Ti on Se's site in free-standing monolayer 2H-WSe2
functional: rev-vdW-DF2
remark: a lower bound, as the guest's own compounds aren't counted; not checked against measurements
formation energy when neutral (W-rich, with Ti from hcp Ti): 2.02 eV
formation energy when neutral (Se-rich, with Ti from hcp Ti): 2.76 eV

bare CoSi2(111), ending in a Si-Co-Si trilayer, O atom (bonded to C, and to Si of the surface) of intact adsorbed EtCOOH, coverage 0.91 per nm²
functional: PBEsol ΔSCF on r2SCAN+rVV10 geometries
remark: its lab check passed, but had no case like this; at best metastable, as a reacted form is lower
core-level O 1s binding energy (from the Fermi level, calibrated to one measured line): 533.13 eV

amorphous SiO2 with 4.1 OH per nm², reaction O-H* + HfCp2Cl2 → O-Hf(C5H5)Cl2* + CpH (HfCp2Cl2 = dichlorobis(cyclopentadienyl)hafnium) at a full inhibitor layer of acetic acid (bound by AcOH + OH* → C2H3O2* + H2O; 3.4 per nm²), less one molecule per cell,, 1.45 nm² cell, gas at 10 Pa
functional: transition-state theory on rev-vdW-DF2//r2SCAN+rVV10
remark: not checked against measurements; one patch of a glass that a learned potential made; the slab has a lower form; with estimated vibrations
log10 of the net rate per site in s⁻¹, ignoring competing reactions (150 °C): -13.5
log10 of the net rate per site in s⁻¹, ignoring competing reactions (250 °C): -11.6
log10 of the net rate per site in s⁻¹, ignoring competing reactions (350 °C): -10.2

complexation equilibrium [Ni(H2O)6]²⁺ + H2NSO3⁻ ⇌ [Ni(H2NSO3)(H2O)5]⁺ + H2O in water, ligand, in any protonation state: sulfamate
functional: ωB97M-V/C-PCM//B3LYP-D4 with no outer waters
remark: the same calculation in ωB97M-V/SMD missed its lab check; a structure keeps a stray imaginary mode
log10 of the binding constant at 25 °C: 6.7

aqueous cleavage of the Si-Si bond of SiH(OSiH3)(SiH3)-SiH3 (a cluster model of silicon's native oxide) by F⁻, 1 M etchant, 3 more waters treated explicitly, associative channel
functional: ωB97M-V/C-PCM//B3LYP-D4
remark: this method missed its lab check; the change with temperature is unreliable; B3LYP-D4 and ωB97M-V disagree, so the saddle may be misplaced
log10 of the Eyring rate per bond in s⁻¹ (80 °C, 1 mol/L of etchant): 2.4

a free-standing (100) film of 6 cation layers cut from polar orthorhombic (Pca21) ZrO2, polar axis c, with 1 NH3 taken up on each face per 26 Å² cell
functional: r2SCAN+rVV10
remark: not checked against measurements; sensitive to the arrangement of H; the k-mesh can miss a band edge
ionisation energy (mean of both faces): 6.00 eV
electron affinity (mean of both faces): 2.21 eV
calculated band gap (counting any surface states): 3.8 eV

HOCl-induced oxidation in water of the Ge–Si linkage in a Ge(SiH3)(OH)2–SiH3 cluster representing SiGe, 3 additional explicit water molecules, 1 M etchant, stepwise oxidation
functional: ωB97M-V/SMD//B3LYP-D4
remark: this method missed its lab check
electronic energy of the reactant complex relative to the separated reactants: -44.0 kJ/mol
electronic energy of the first transition state relative to the separated reactants (Si-O forms and 2 H transfers): 14.6 kJ/mol
electronic energy of the first intermediate relative to the separated reactants (with the bond whole): -11.6 kJ/mol
electronic energy of the second transition state relative to the separated reactants (H transfer): -11.3 kJ/mol
electronic energy of the second intermediate relative to the separated reactants (with the bond whole): -28.2 kJ/mol
electronic energy of the third transition state relative to the separated reactants (Ge-O forms, Ge-Si breaks and O-Cl breaks): 2.9 kJ/mol

third transition structure along the Si–N scission pathway for the aqueous reaction of H3PO4 with silicon nitride modeled as a Si(NHSiH3)(NH2)2-NH2 cluster, 3 further explicit waters, etchant at 1 mol/L, associative path; at this point: H transfer
functional: ωB97M-V/SMD//B3LYP-D4
Si-N Wiberg bond order (bond to the leaving group): 0.45
intrinsic atomic orbital charge on the central Si: 1.75 e
intrinsic atomic orbital charge on the leaving N: -0.77 e

gaseous AlH(AsH3), name: (arsine)hydridoaluminium
functional: ωB97M-V//ωB97X-D3(BJ)
Al 3s share of the orbital emptied by vertical ionization: 41 %
Al 3p share of the orbital emptied by vertical ionization: 32 %
H 1s share of the orbital emptied by vertical ionization: 21 %
root-mean-square radius of the orbital emptied by vertical ionization: 1.9 Å

TiF2 in Fm-3m, #225
functional: optB88-vdW//rev-vdW-DF2
remark: not checked against measurements; open d shells are described poorly without a U
formation energy: -3.0 eV per atom

SrMg in Pm-3m, #221, relaxed using the r2SCAN functional
functional: DFT-HSE06
product ρλ of resistivity and mean free path (constant mean free path): 14.1 ×10⁻¹⁶ Ω m²

Rh in Fm-3m, #225, (111) cleavage through a layer of substitutional Ge on Rh sites, Ge coverage 4.0 atoms nm⁻² or 1 per 4 primitive 1×1 cells, no net cell charge, cleavage through a 2.19 Å interlayer gap
functional: DFT-r2SCAN
traction (at a rigid opening of 0.25 Å): 26.7 GPa
traction (at a rigid opening of 0.45 Å): 31.0 GPa
traction (at a rigid opening of 0.65 Å): 28.9 GPa
traction (at a rigid opening of 0.9 Å): 23.5 GPa
traction (at a rigid opening of 1.4 Å): 13.2 GPa
traction (at a rigid opening of 2.2 Å): 4.37 GPa

gas-phase electron-impact dissociative ionization Ta(O)H2 + e⁻ → H⁺ + Ta(O)H + 2e⁻
functional: CCSD(T)//ωB97X-D3(BJ)
remark: not checked against measurements; some of this molecule's thresholds have a large triples correction; a ground state's spin is unsure
thermochemical threshold energy at 0 K: 16.90 eV

clean Ru(0001) compared with amorphous SiO2 with an OH density of 4.1 nm⁻², initial uptake of bis(cyclopentadienyl)ruthenium after the inhibitor butylphosphonic acid (100 Pa; a full layer wherever it stays), gas-phase precursor at a pressure of 10 Pa
functional: transition-state theory on optB88-vdW//r2SCAN+rVV10 (no better than guessing on published processes)
remark: r2SCAN+rVV10 missed its lab check on sticking probabilities; first steps on ideal surfaces, not a film's selectivity; one patch of a glass that a learned potential made; the slab has a lower form; this approach missed its lab check on selectivity; uptake on Ru(0001) is rough
log10 of the uptake rate on Ru(0001) over that on SiO2 (150 °C): -31.9
log10 of the uptake rate on Ru(0001) over that on SiO2 (250 °C): -25.7

WF6 adsorbed on bare monoclinic HfO2(-111), coverage 0.76 per nm², intact
functional: RPBE-D3//r2SCAN+rVV10
remark: not checked against measurements; at best metastable, as a reacted form is lower in r2SCAN+rVV10
adsorption energy (negative if bound): -1.71 eV

clean (110) surface of molybdenum, C atom (in C12H11Mo; bonded to 2 C, and to 3 Mo of the surface) of reacted Mo(C6H6)2 (split into C12H11Mo (on Mo) and H (on Mo)), 0.89 nm⁻² coverage
functional: r2SCAN+rVV10
remark: other products may be lower
bond length C-C: 1.47 Å
shortest bond length C-Mo (to the surface): 2.08 Å
longest bond length C-Mo (to the surface): 2.52 Å
height above the adsorbate-free surface's top heavy atom: 1.7 Å